Computed values

Compound & Space group & Case & Functional & Remark & Result \\
\hline
trigonal CaPtWO$_{6}$ & P312, #149 & on the lattice of SrPtWO6 & r²SCAN0+SOC & - & calculated smallest valence-to-conduction band gap at the same k-point 4.262 eV \\
orthorhombic GeS$_{2}$ (germanium(IV) sulfide) & Fdd2, #43 & +1.6% uniaxial strain along [010] & PBEsol+D3 & - & calculated smallest valence-to-conduction band gap at the same k-point 2.415 eV \\
LaHF2 & R3m & - & HSE06+D3 & - & calculated smallest valence-to-conduction band gap at the same k-point 6.184 eV \\
monoclinic AsSI (arsenic sulfoiodide) & C2/m, #12 & on the lattice of SbSI & DSH & - & calculated smallest valence-to-conduction band gap at the same k-point 2.090 eV \\
orthorhombic ordered Sn$_{0.125}$Si$_{0.875}$ & Amm2, #38 & on the lattice of GeSi7 & HSE & - & calculated smallest valence-to-conduction band gap at the same k-point 0.769 eV \\
rhombohedral Ga$_{2}$Al$_{2}$BAs$_{5}$ & R3m, #160 & +1.5% biaxial strain in the (10-10) plane & GGA-PBEsol & doubtful: the gap is so narrow that the bands may be crossed or inverted & calculated smallest valence-to-conduction band gap at the same k-point 0.108 eV \\
trigonal ordered Mg$_{0.5}$Zn$_{0.5}$Se & P3m1, #156 & -3% uniaxial strain along [0001] & SCAN & - & calculated smallest valence-to-conduction band gap at the same k-point 2.059 eV \\
hexagonal NaAgF$_{2}$ & P6$_{3}$/mmc, #194 & - & r²SCANh & - & calculated smallest valence-to-conduction band gap at the same k-point 3.317 eV; median optical transition energy E$_{med}$ 11.20 eV \\